Calculated properties

HSE predicts that interstitial H in amorphous In-Ga-Zn-O with an In:Ga:Zn atomic ratio of 3:1:1 (mean over 13 sites with 3 In around the hydroxyl's O, Fermi level at the conduction band minimum, against ½H2) (remark: a learned potential made the glass; not checked against measurements) has a formation energy of the defect in the +1 charge state of -0.88 eV.
r2SCAN+rVV10 gives the reaction Si-O + H2O → Si-OH + H-O of one molecule with one Si-O bond in PSG with a cation fraction P/(P + Si) of 1/9 (model Si32P4O74) (at one 1.63 Å bond picked for a low transition state, with the attacked Si bonded to 4 O, and the leaving O to 2 Si at an angle of 126° to the bond) (remark: barely checked against measurements; the glass is a bond-switching model; probably about 0.2 eV too low, to judge by coupled cluster on molecules) a TS energy (relative to the isolated molecule and bare glass) of 0.30 eV and a barrier to reaction from the molecule's energetically most favourable state beside the bond of 0.71 eV.
r²SCAN predicts that N_O in amorphous In-Ga-Zn-O (In:Ga:Zn = 1:4:1) (charge +1, as N bonded to an O, with O bonded to Ga at 2.09 Å, In at 2.51 Å, and N bonded to Ga at 1.90 Å, Zn at 1.92 Å, In at 2.15 Å) (remark: a learned potential made the glass) has an interatomic distance of the O–N bond of 1.461 Å, a highest defect-mode frequency in the harmonic, fixed-host approximation of 888 cm^-1, a net atomic charge of that O from Bader analysis of -0.84 e and a net atomic charge of that N from Bader analysis of -0.88 e.
LAK on r2SCAN geometries gives an O atom (bonded to 4 In; to 5 In without the defect; 3.57 Å from the defect) at an O vacancy (charge 0; the missing O was bonded to 3 In and 1 Zn; nearest metals In at 1.8 Å, Zn at 2.4 Å, In at 2.6 Å, In at 2.7 Å and In at 3.0 Å) in non-crystalline In-Zn oxide of metal composition In:Zn = 5:1 (remark: such values missed their lab check; a learned potential made the glass; it may ionize in a larger cell) a ¹⁷O quadrupole coupling C_Q (eQV_zz/h) of -1.70 MHz.
HSE06-D3(BJ)//r2SCAN+rVV10 with a ωB97M-V cluster correction predicts that the etch step (*O)2Si(CH3)2 + HF(g) + H2O(g) → (*O)SiF(CH3)2 + *OH + H2O(g) (HF breaking the Si-O back bond, with H2O as the proton's relay) on amorphous SiO2 slab with 4.1 Si-bound CH3 groups per nm² of surface (at the Si that starts bonded to O at 1.64, O at 1.65, C at 1.84 and C at 1.85 Å, whose 1.65 Å bond breaks, 1.45 nm² cell) (remark: not checked against measurements; may include the release of crowding strain; one patch of a glass that a learned potential made; one site of one small amorphous model) has a ΣE(isolated products) − ΣE(isolated reactants) of -0.63 eV and a ΔE_rxn from isolated reactants to adsorbed products (before desorption) of -0.82 eV.
GGA-PBEsol predicts that wurtzite AlN co-doped with Mg on 2.08% of cation sites and O on 2.08% of anion sites (stress-free, one quasi-random Al47MgN47O cell, single domain) (remark: not checked against measurements) has an elastic constant C11 of 371 GPa, an elastic constant C12 of 135 GPa, an elastic constant C13 of 107 GPa, an elastic constant C33 of 344 GPa and an elastic constant C44 of 109 GPa.
PBEsol + Landauer transport gives the bcc Mo(110) / fluorite AuAl2(110) junction (listed from the bottom up, matched at 4:1 surface cells, strained by up to 2.4%, close-packed rows parallel) (remark: the same calculation in r2SCAN missed its lab check on sharp joins of pure metals; an idealized interface) a Sharvin-corrected specific resistance of 2.24 fΩ m², an average electron reflection coefficient, incident from the bottom Mo of 76.5 %, a mean R for electrons entering the interface from the upper AuAl2 of 55.8 % and a G/A (Landauer) of 0.2955 ×10¹⁵ S/m².
RPBE + Boltzmann transport gives D022 Ga3Hf (remark: the same calculation in r2SCAN missed its lab check) an a-axis phonon-limited resistivity at 673 K of 29.0 μΩ·cm, an electrical resistivity due to phonon scattering at 673 K, current along c of 32.7 μΩ·cm and a phonon-limited electrical resistivity at 673 K, averaged over directions of 30.1 μΩ·cm.